Computed values

Compound & System & Method & Remark & Core-level O 1s binding-energy shift (relative to the mean line inside the β-Ga2O3) [eV] \\
\hline
amorphous SiO2 on β-Ga2O3(001) & mean line of the regular O atoms inside the amorphous SiO2 in a stack & PBEsol ΔSCF on HSE06 geometries & one small model of the interface; includes this model's interface dipole & 0.86 \\